Simulation summary

adsorbed bismuth cluster of 5 atoms on clean RuO₂(110), unreacted with the surface; RPBE (remark: the same calculation in r2SCAN+rVV10 missed its lab check; the slab's magnetism may be an artefact); energy of the heaped or upright form less the flat-lying form 0.18 eV
Ni_6/β-Si₃N₄(101̄0), NH₂ density 4.5 nm⁻², NH density 4.5 nm⁻², unreacted with the surface; r2SCAN+rVV10 (remark: this method missed its lab check; an atom lies within the surface; the flat form isn't level); energy of the heaped or upright form less the flat-lying form -1.09 eV